crystal & system & theory & remark & ⁷¹Ga quadrupole coupling constant (C_Q) [MHz] \\
\hline
amorphous In-Ga-Zn oxide (In:Ga:Zn = 2:3:1) & Ga atom (bonded to 4 O at 1.80 to 1.89 Å) (the higher in coupling of 2 such), defect-free, quenched sample 1 & HSE06 on r²SCAN geometries & such values missed their lab check; a learned potential made the glass; the sign means little, as η is near 1 & 16.9 \\